Within rSCAN, trigonal Sn₃S₄Te₂ in P3m1 is found to have a density of electronic states g(E) within roughly 0.2 eV on either side of the Fermi level of 0.230 states/eV per atom.
monoclinic Ca₂SiS₄ (calcium thiosilicate) in P2₁/m was studied in r2SCAN, where its harmonic mean of the directional hole effective masses equals 0.787 m_e.
tetragonal PbHgS₂ in P4/mmm was studied in r2SCAN, where its density of electronic states g(E) within roughly 0.2 eV on either side of the Fermi level equals 0.205 states/eV per atom and its mean magnitude of the group velocity on the Fermi surface equals 7.226 10⁵ m/s.
Within PBEsol+SOC, tetragonal MgMn₂B₂ in I4/mmm is found to have a net magnetization of 0.18 μB per atom.